Simulation summary

monoclinic Ba₂Y₃S₆ in C2/m / r2SCAN+rVV10 / states at the Fermi level: 0.25 per eV per atom
SrAu6Ge in R-3m / DFT (r2SCAN) / states at the Fermi level: 0.35 per eV per atom
monoclinic V₈Mn₂Fe in C2/m / DFT (r2SCAN) / states at the Fermi level: 0.53 per eV per atom
Zr2ZnGe in P21/m / DFT (r2SCAN) / states at the Fermi level: 0.57 per eV per atom
hexagonal Ta₂CuZn₃ in P6₃/mmc / DFT (r2SCAN) / states at the Fermi level: 0.82 per eV per atom
hexagonal SrY₂Ga₆ in P6/mmm / DFT (r2SCAN) / states at the Fermi level: 0.39 per eV per atom
trigonal CeAl₂Ge₂ in P-3m1 / DFT (r2SCAN) / states at the Fermi level: 0.44 per eV per atom
trigonal Sr₂NiCu₃Si₂ in P3m1 / DFT (r2SCAN) / states at the Fermi level: 0.39 per eV per atom
AcRuPN in P4/nmm / DFT (r2SCAN) / states at the Fermi level: 0.26 per eV per atom
B2 HfPt in Pm-3m / DFT (r2SCAN) / states at the Fermi level: 0.71 per eV per atom
orthorhombic MnFe₂Ge₂ in Pmma / DFT (r2SCAN) / states at the Fermi level: 0.45 per eV per atom
tetragonal Pd₄Bi₃ in I4/mmm / DFT (r2SCAN) / states at the Fermi level: 0.28 per eV per atom